Task: estimate the r2SCAN result for Ba2ScO3 (space group Immm) (+0.75% uniaxial strain along [001]).
Answer: lowest q = 0 optical phonon frequency ν_opt (minus sign if imaginary) 83.48 cm^-1

Q: What does MACE-MPA-0 (machine-learned potential) give for TiFeCoSi (space group F-43m)?
A: The lowest q = 0 optical phonon frequency ν_opt (minus sign if imaginary) is 243.1 cm^-1.

Q: What does r2SCAN give for hexagonal ScSe (space group P63/mmc)?
A: The lowest q = 0 optical phonon frequency ν_opt (minus sign if imaginary) is 159.5 cm^-1.

Task: estimate the AM05 result for niggliite (SnPt).
Answer: lowest q = 0 optical phonon frequency ν_opt (minus sign if imaginary) 77.54 cm^-1

Task: estimate the HSEsol result for orthorhombic CuSi (space group Immm).
Answer: lowest q = 0 optical phonon frequency ν_opt (minus sign if imaginary) 79.56 cm^-1

Task: estimate the rVV10 result for trigonal ReVS3Te (space group P3m1) (on the lattice of MoReS3Te).
Answer: lowest q = 0 optical phonon frequency ν_opt (minus sign if imaginary) 23.10 cm^-1

Task: estimate the vdW-DF3-opt2 result for trigonal SiO2 (space group P-3m1).
Answer: lowest q = 0 optical phonon frequency ν_opt (minus sign if imaginary) 541.5 cm^-1

Q: What does r2SCAN give for K3RbGe2As4 (space group Cm) (-1% uniaxial strain along [100])?
A: The lowest q = 0 optical phonon frequency ν_opt (minus sign if imaginary) is 59.29 cm^-1.